First-principles data

At the optB88-vdW//rev-vdW-DF2 level, adsorbed MoO(CH3)Cl3 on Mo(111) (remark: the same calculation in rev-vdW-DF2 missed its lab check; some starts fell apart, so it may be short-lived) shows a formation energy (against Mo(s), CH4(g), HCl(g), H2O(g) and H2(g)) of -6.32 eV.
At the optB88-vdW//rev-vdW-DF2 level, adsorbed NCHO on Cu(111) (remark: the same calculation in rev-vdW-DF2 missed its lab check) shows a formation energy (against NH3(g), CH4(g), H2O(g) and H2(g)) of 2.31 eV.
According to HISS, nitrogen incorporated in place of oxygen in an amorphous In-Zn-O network (In-to-Zn ratio of 1 to 2) (O site whose first shell was In at 2.11, 2.13, 2.26 and 2.32 Å, electron chemical potential at the CBM, atomic chemical potentials set by ½N2 and ½O2) (remark: a learned potential made the glass; not checked against measurements, and a related check on crystals missed; one site in one model; includes a lasting rearrangement of the glass) has a formation energy (charge +1) of 5.58 eV.
According to r²SCAN+rVV10//rev-vdW-DF2, cyclo[CCCHCHCH] adsorbed on Al-terminated θ-CuAl2(001) (remark: the same calculation in rev-vdW-DF2 missed its lab check; the surface itself rearranges) has a formation energy (against CH4(g) and H2(g)) of 6.25 eV.
According to HISS, low-density a-InGaZnO4 (5.24 g/cm³) with interstitial Cl (site-averaged, Fermi level at the conduction band minimum (n-type limit), ½Cl2 reference) (remark: a learned potential made the glass; not checked against measurements) has a formation energy (charge -1) of -1.87 eV.
According to rev-vdW-DF2, RuH2(PF3)2 adsorbed on Al-terminated RuAl(100) (remark: this method missed its lab check; some starts fell apart, so it may be short-lived) has a formation energy (against Ru(s), HF(g), PH3(g) and H2(g)) of -6.82 eV.
At the HISS level, interstitial H in amorphous In-Zn oxide (In:Zn = 2:1) (mean over sites, Fermi level at the conduction band minimum, against ½H2) (remark: a learned potential made the glass; not checked against measurements; some of its traps are shallow in r2SCAN, and may ionise in a larger cell) shows a formation energy (charge -1) of 0.55 eV and a formation energy (charge -1, counting only the hydride at -1) of 1.01 eV.
At the HSE06 (relaxed in HSE06) level, O_i defect in amorphous In-Ga-Zn oxide, cation ratio In:Ga:Zn = 1:1:4 (at a site where it rests at charge 0 as a peroxide ion, with O bonded to Zn at 1.94 Å, Zn at 1.94 Å, In at 2.54 Å, and O bonded to In at 2.12 Å, Zn at 2.21 Å, Fermi level at the conduction band minimum, against ½O2) (remark: a learned potential made the glass; not checked against measurements, and a related check on crystals missed; one site in one model) shows a formation energy (charge 0) of 0.81 eV and a formation energy (charge -2) of -1.18 eV.